compound, case, functional, remark, result
α-cristobalite SiO2(101) with 4.9 NH2 per nm², "band of the skeletal bend at N bonded to two C and Hf (mixed with the skeletal bend at Hf bonded to five N; the higher in wavenumber of 2 such; 2 modes per cell) at the reacting site after the step N-H* + Hf(NEtMe)4 → N-Hf(NEtMe)3* + HNEtMe, 1.6 nm² cell", r²SCAN+rVV10, such values missed their lab check in r2SCAN+rVV10; one of several forms of this termination; the product may have lower forms, harmonic vibrational frequency of the band's lowest mode 419 cm-1; highest harmonic frequency in the band 428 cm-1; harmonic wavenumber ν̃ probed by a surface-normal electric field 428 cm-1; ω_harm (E ∥ surface) 420 cm-1
GaN(0001) with Ga on-top site coverages θ(NH₂) = 0.75 and θ(NH₃) = 0.25, "band of the rock of NH3 bonded to Ga (mixed with the rock of NH2 bonded to Ga; wag of NH2 bonded to Ga; the lower in wavenumber of 2 such; 5 modes per cell), 1.0 nm² surface cell", r²SCAN+rVV10, the slab has an unscreened polarization field, harmonic vibrational frequency of the band's lowest mode 851 cm-1; highest harmonic frequency in the band 897 cm-1; harmonic wavenumber ν̃ probed by a surface-normal electric field 866 cm-1; ω_harm (E ∥ surface) 884 cm-1
clean Si0.5Ge0.5(001)-2×1, "band of the bend of SiH bonded to two Ge and Si (2 modes per cell) at the reacting site after the step GeH4(g) → GeH3* + H* (at the two atoms of one dimer (bare Si and bare Si)), 2.5 nm² surface cell", r²SCAN+rVV10, the product may have lower forms, harmonic vibrational frequency of the band's lowest mode 610 cm-1; highest harmonic frequency in the band 617 cm-1
"fluorinated monoclinic ZrO2(-111), with 18.0 F per nm²", "band of the Zr-F stretch of F bonded to two Zr (mixed with the antisymmetric Zr-F stretch of F bonded to three Zr; skeletal bend at Zr bonded to five F and three O; 6 modes per cell), 1.3 nm² surface cell", r²SCAN+rVV10, "such values missed their lab check in r2SCAN+rVV10; less sure, as it couples to atoms that were held", harmonic vibrational frequency of the band's lowest mode 530 cm-1; highest harmonic frequency in the band 554 cm-1; harmonic wavenumber ν̃ probed by a surface-normal electric field 545 cm-1; ω_harm (E ∥ surface) 537 cm-1